Calculated properties

Within HSE06@PBE, a nanosheet of 2H-SnS2 (space group P-3m1) (layer count 3) is found to have a valence band maximum below the vacuum level of 7.22 eV. Experiment gives SnS2 (P-3m1) an ionisation energy of 6.44 eV (single crystal, 300 K, slight surface contamination, possible band bending, XPS). The (010) surface of Na2Au2TeSe (space group Amm2) (9.3 Å film) was studied in PBE, where its conduction band minimum below the vacuum level equals 3.19 eV. The (100) surface of SrAg2Sn2 (space group I4/mmm) (4.6 Å film) was studied in PBE (remark: doubtful), where its density of states within about 0.2 eV of the Fermi energy equals 0.771 states/eV per atom. rock-salt YBi (space group Fm-3m) was studied in PBEsol, where its heat of formation equals -0.96 eV/atom. In experiments on YBi (Fm-3m), the formation enthalpy is -0.954 eV/atom (NaCl type). Within PBE+D3(BJ), a sheet of Sn3S2Se4 (space group C2/m) (1 layer) is found to have a heat of formation of -0.34 eV/atom. FeB-type HfSi (space group Pnma) was studied in r2SCAN+rVV10, where its density of states within about 0.2 eV of the Fermi energy equals 0.199 states/eV per atom. Within PBE, a Ta2VC3(10-10) slab (space group P-3m1) (thickness t = 5.4 Å) is found to have a mean nearest-neighbor separation of 2.006 Å, a film thickness (nucleus to nucleus) of 4.189 Å and a separation of the closest pair of atoms of 1.939 Å. Within PBEsol, Ni substituting for Si (next to 2 Si and 4 Ti) in Ti3WSi8 (space group C2) (1 in 24) is found to have a density of states within about 0.4 eV of the Fermi energy of 0.347 states/eV per atom. Within LDA, a Rb2PdTe2(1 0 0) slab (space group Immm) (thickness t = 8.0 Å) is found to have a mean nearest-neighbor separation of 2.873 Å, a film thickness (nucleus to nucleus) of 6.685 Å and a separation of the closest pair of atoms of 2.469 Å. Within r2SCAN, a neutral B interstitial in Pt3NiAl4 (space group R3) (under -0.5% of biaxial strain in the (0001) plane ({111} on the underlying cubic axes), 32-atom cell) is found to have a density of states within about 0.4 eV of the Fermi energy of 0.180 states/eV per atom. Within PBEsol, Zr2VN3 (space group P-3m1) (remark: doubtful) is found to have a density of states within about 0.4 eV of the Fermi energy of 0.535 states/eV per atom. A nanosheet of CdSn5O6 (space group Pmm2) (layer count 2) was studied in r2SCAN, where its calculated minimum direct band gap equals 0.479 eV. Sb substituting for Sn in ZrNi4Sn (space group F-43m) (1 in 4) was studied in r2SCAN, where its ΔE_sub equals 0.06 eV. Within HSE06, a sheet of Hf2PS2Cl (remark: doubtful) is found to have a valence band maximum below the vacuum level of 5.73 eV. Within MEAM (force field), a PtCu6(1 0 0) slab (space group C2/m) (thickness t = 8.6 Å) is found to have a surface energy per unit area of 1.27 J m⁻². Sb on the Se site in a sheet of In2SeS (25% Sb doping) was studied in PBE, where its distance between the outermost atomic planes equals 5.798 Å, its avg. dopant–NN distance (3 neighbors) equals 2.875 Å and its per-atom area change ΔA/A_0 equals -1.032 %.